DFT results

gas-phase dissociative ionization e⁻ + GeH(OMe) → Ge(OMe)⁺ + H + 2 e⁻ by PBE0-D3(BJ)//ωB97X-D3(BJ) (remark: not checked against measurements) => thermochemical threshold energy at 0 K 9.33 eV
pristine Ru(0001), reaction Hf(NMe2)4 → Hf(NMe2)3* + NMe2* (Hf(NMe2)4 = tetrakis(dimethylamido)hafnium) at a full inhibitor layer of pyridine (bound by pyridine → pyridine*; 2.5 per nm²), 1.57 nm² cell, gas at 10 Pa by transition-state theory on r2SCAN+rVV10 (remark: not checked against measurements; from a constrained structure, not a true saddle; with estimated vibrations) => log10 of the prefactor of the reaction from the adsorbed state in s⁻¹ (250 °C) 8.6, log10 of the rate constant of the reaction from the adsorbed state in s⁻¹ (250 °C) -10.5
SiO2/Si0.75Ge0.25(001) interface with the Si0.75Ge0.25 strained to Si, Si dangling bond (backed by two Si and one Ge, a model of the Pb1 centre) near the interface, 1.0 Å into the Si0.75Ge0.25 from interface 1, total charge 0, reaction: Si-H + H2O → Si-OH + H2 by HISS (remark: one path at one site in one model; the products have a lower arrangement; not checked against measurements) => reverse barrier 1.68 eV, reaction energy (final less initial state) 0.67 eV
diamond cubic silicon, (C(Si)–N(i)) defect complex, charge 0, spin 1/2, about C1 symmetry, nucleus: Si with 4 Si at 2.32 to 2.41 Å, 2.37 Å from the atom with the most spin by HSE (remark: the isotropic part lacks core polarization) => principal ²⁹Si hyperfine value (smallest in size) -41.0 MHz, principal ²⁹Si hyperfine value (middle in size) -42.5 MHz, principal ²⁹Si hyperfine value (largest in size) -51.5 MHz
SrPt2 (Fd-3m, no. 227), r2SCAN structure by r2SCAN with spin–orbit coupling => product ρλ of resistivity and mean free path (constant mean free path) 13.9 ×10⁻¹⁶ Ω m²
Li7Ge2 (Cmmm), r2SCAN structure, axes c < a < b by r2SCAN with spin–orbit coupling + Boltzmann transport with a constant relaxation time (remark: the same calculation in r2SCAN missed its lab check on Hall coefficients for a constant mean free path; so anisotropic that a polycrystal's value can lie far from the mean) => ordinary weak-field Hall coefficient at 295 K (negative if electron-like) (field along a) -7.46 ×10⁻¹⁰ m³/C, ordinary weak-field Hall coefficient at 295 K (negative if electron-like) (field along b) -0.047 ×10⁻¹⁰ m³/C, ordinary weak-field Hall coefficient at 295 K (negative if electron-like) (field along c) 0.793 ×10⁻¹⁰ m³/C, ordinary weak-field Hall coefficient at 295 K (negative if electron-like) (averaged over directions) -2.24 ×10⁻¹⁰ m³/C
short-circuited Pt/BaTiO3/Pt heterostructure (tetragonal P4mm film, all layers (001)-oriented), 17 cation planes thick, ending in TiO2, at -1% biaxial strain, fcc Pt strained to fit the film, abrupt single-domain model, planes counted from the interface that the polarization points away from by r2SCAN+rVV10 (remark: not checked against measurements) => density of states at the Fermi level in cation plane 1 0.11 per eV per cation, density of states at the Fermi level in cation plane 2 0.0078 per eV per cation, density of states at the Fermi level in cation plane 3 0.0079 per eV per cation, density of states at the Fermi level in cation plane 4 0.00018 per eV per cation, density of states at the Fermi level in cation plane 5 0.00054 per eV per cation, density of states at the Fermi level in cation plane 6 8.7e-06 per eV per cation
gaseous Ti(NEtMe)2⁻, doublet, anion of: bis(ethylmethylamido)titanium by ωB97X-D3(BJ) => Hirshfeld charge on the Ti atom -0.15 e, Hirshfeld charge on each ethylmethylamido ligand -0.42 e, Hirshfeld spin population on the Ti atom 1.08, Hirshfeld spin population on each ethylmethylamido ligand -0.04
hydrogen interstitial (H_i) in a-In-Ga-Zn-O with In:Ga:Zn = 4:1:1, mean over sites, Fermi level at the conduction band minimum, against ½H2 by HISS (remark: a learned potential made the glass; not checked against measurements) => formation energy (charge +1) -0.61 eV, formation energy (charge -1, counting only the hydride at -1) 0.89 eV
lone cadmium adatom on suspended monolayer 1H-WSe2 with a tungsten monovacancy by r2SCAN+rVV10 (remark: this method missed its lab check) => binding energy (at its deepest site, against the free atom, positive if bound) 2.39 eV, energy relative to bulk Cd (at its deepest site) -1.06 eV, energy relative to an adatom on the pristine sheet (at its deepest site) -2.17 eV
amorphous Al2O3 surface with an OH density of 7.2 nm⁻², Mo(CO)6 adsorbed on a full inhibitor layer of ethanol (bound by EtOH + OH* → C2H5O* + H2O; 5.4 per nm²), less one molecule per cell,, 1.11 nm² cell, gas at 10 Pa by transition-state theory on rev-vdW-DF2//r2SCAN+rVV10 (remark: not checked against measurements; one patch of a glass that a learned potential made; the slab has a lower form; with estimated vibrations) => log10 of the equilibrium fractional coverage by the intact molecule, ignoring reactions (250 °C) -7.9
otherwise hydrogen-covered germanium (001)-(2×1) surface, reaction BH3(g) → BH2* + H* (dissociative adsorption) at the two atoms of one dimer (bare Ge and bare Ge), 2.56 nm² cell by transition-state theory on rev-vdW-DF2//r2SCAN+rVV10 (remark: r2SCAN+rVV10 missed its lab check on barriers) => log10 of the rate constant of crossing the barrier in s⁻¹ (from the adsorbed state, 300 °C) 12.1
gas-phase DEA channel SiF3(O2CH) + e⁻ → SiF2(O2CH)⁻ (rearranged) + F by r2SCAN-D4//ωB97X-D3(BJ) (remark: not checked against measurements) => thermochemical threshold energy at 0 K 4.37 eV
O interstitial in an amorphous In-Ga mixed oxide (In:Ga = 1:5 by moles of metal), at a site where it rests at charge 0 as a peroxide ion, with O bonded to Ga at 1.99 Å, Ga at 2.07 Å, and O bonded to Ga at 1.88 Å, Ga at 2.34 Å by HSE (remark: a learned potential made the glass; not checked against measurements, and a related check on crystals missed; the RPA puts such levels lower in energy; one site in one model) => transition level below conduction band (0/-2) 1.95 eV
amorphous 2:1:1 indium-gallium-zinc oxide, O atom (bonded to 1 In and 2 Ga at 1.81 to 2.12 Å), defect-free, quenched sample 1 by r2SCAN with semicore states (remark: such values missed their lab check; a learned potential made the glass) => quadrupole coupling C_Q of ¹⁷O 5.23 MHz
gas-phase reaction Ga(iPr-amd) + H2O → Ga(OH) + HiPr-amd, iPr-amd: N,N'-diisopropylacetamidinato by PBE0-D3(BJ) (remark: not checked against measurements) => reaction enthalpy at 298 K -4.0 kJ/mol, reaction entropy at 298 K and 1 bar 13 J/(mol K)
gaseous Me2S, name: dimethyl sulfide by CCSD(T)//ωB97X-D3(BJ) => vertical ionization energy 8.74 eV, adiabatic ionization energy 8.65 eV
MoO2Br2 on Br/Mo(110) at an Br precoverage of 3.6 atoms/nm², 1.12 nm² cell by rev-vdW-DF2 (remark: this method missed its lab check on clean surfaces; the layer rearranges into a higher form than its reference, and a lower one may exist; it may split as it lands) => adsorption energy (negative if bound) -4.84 eV, change in adsorption energy from the clean surface (positive if weaker) 0.60 eV
acid hydrolysis of the Ge–O bond in the SiGe cluster model GeH2(SiH3)-OH by aqueous H3O⁺, 3 further explicit waters, etchant at 1 mol/L, associative path by ωB97M-V/C-PCM//B3LYP-D4 (remark: this method missed its lab check; no saddle was found, so a constrained structure stands in for it) => Gibbs energy of the second transition state relative to the separated reactants (Ge-O breaks, 25 °C) 32.1 kJ/mol
a-SiO2 (4.1 OH/nm²), band of the Si-O stretch of OH bonded to Si (mixed with the motion of the slab's own bonds; the lower in wavenumber of 2 such; one mode per cell) at the reacting site before the step O-SiHCl2* + H2O → O-SiHCl(OH)* + HCl (earlier: SiHCl3 binds at O-H and loses Cl as HCl), 1.5 nm² cell by rev-vdW-DF2 (remark: such values missed their lab check in r2SCAN+rVV10; one small patch, and a learned potential made the glass) => harmonic wavenumber 910 cm-1
bond scission of adsorbed SiBrCH3 that gives CH3* and SiBr* on Si-terminated C54-type TiSi2(111) by rev-vdW-DF2 (remark: not checked against measurements) => reaction energy (each species adsorbed separately) 0.39 eV
the aqueous equilibrium [SiO2(OH)2]²⁻ + C6H6O2 ⇌ [SiO(C6H4O2)(OH)2]²⁻ + H2O, ligand, in any protonation state: catecholate by ωB97M-V/SMD//B3LYP-D4 with no outer waters (remark: not checked against measurements, and ωB97M-V/SMD's mean absolute error on binding constants is 8.1 log units) => log10 of the equilibrium constant at 25 °C 7.7, standard Gibbs energy of reaction at 25 °C -43.9 kJ/mol
reaction [WO(O2)2(OH)(H2O)]⁻ + H2O2 ⇌ [WO(HO2)(O2)2(H2O)]⁻ + H2O in aqueous solution, ligand, in any protonation state: peroxide by PBE0-D3(BJ)/SMD//B3LYP-D4 with no outer waters (remark: not checked against measurements, and ωB97M-V/SMD's mean absolute error on binding constants is 8.1 log units; a structure keeps a stray imaginary mode) => log10 of the equilibrium constant at 25 °C -1.2
low-density a-InGaZnO4 (ρ = 4.75 g/cm³), O atom (bonded to 1 In and 2 Ga; 3.34 Å from the defect) at an O vacancy (charge 0; the missing O was bonded to 1 In, 1 Ga and 2 Zn; nearest metals Zn at 2.1 Å, Ga at 2.2 Å, In at 2.3 Å, Zn at 2.4 Å and Zn at 3.0 Å) by r²SCAN (remark: such values missed their lab check; a learned potential made the glass) => quadrupole coupling C_Q of ¹⁷O 6.14 MHz, field-gradient asymmetry η 0.04
silicon carbide (P63mc, no. 186), In occupying the Si lattice site at a (4,4)-type quadruple Shockley fault lying in the (0001) plane, 4H polytype, Zhdanov numbers counted towards the Si face, charge -1 by PBEsol on rescaled r2SCAN geometries (VASP) (remark: not checked against measurements; uncertain by about 0.01 eV from the potential step across the fault) => segregation energy (on the site nearest the fault plane, negative if bound, from the bulk's hexagonal site, from the side of the polar fault on which the guest's energy is lower) 0.122 eV
gas-phase dissociative electron attachment e⁻ + Al(OiPr)3 → Al(OiPr)2⁻ + OiPr by PBE0-D3(BJ)//ωB97X-D3(BJ) (remark: not checked against measurements) => thermochemical threshold energy at 0 K 3.27 eV
Ta vacancy in a stack of amorphous HfO2 between TaN(001) electrodes, in the electrode's outer plane at interface 1, at a site bonded to 5 N + 1 O, 8.0×10¹³ per cm² by LAK (remark: one site in one model; not checked against measurements) => formation energy at the electrode's Fermi level (against bcc Ta) -0.29 eV
tellurobismuthite (bismuth telluride), C(Bi) center by DD-RSH-CAM (remark: this method missed its lab check) => highest stable charge 0.00 e, lowest stable charge -1 e
gaseous GeH(SiH3), name: hydrido(silyl)germanium by ωB97X-D3(BJ) => Ge-H distance (center to ligand) 1.587 Å, Ge-Si distance 2.428 Å, H-Ge-Si angle 88 degrees
N-for-O substitution at the (010)-plane 180° ferroelectric domain wall in o-phase (Pca2_1) ZrO2, with the tetragonal pattern reversed and the polar layers in register, which is locally Pbca, charge -1, defect at (0.25, 0.25, 0.25) of the non-polar parent's cell, 4-fold O site, one defect per 54 Å² of wall, wall moving with oxygen crossing the cation plane by HSE06 on r2SCAN+rVV10 geometries (remark: not checked against measurements) => barrier for the same area of wall without the defect 0.768 eV
base-centered orthorhombic (BCO) nitinol, r2SCAN structure, axes a < c < b by LAK => mean Fermi velocity 3.87 ×10⁵ m/s
gaseous Rh(EtCp)(cod), name: (1,5-cyclooctadiene)(ethylcyclopentadienyl)rhodium by ωB97M-V//ωB97X-D3(BJ) => C 2p share of the orbital emptied by vertical ionization 70 %, Rh 4d share of the orbital emptied by vertical ionization 22 %, H 1s share of the orbital emptied by vertical ionization 4 %, root-mean-square radius of the orbital emptied by vertical ionization 2.2 Å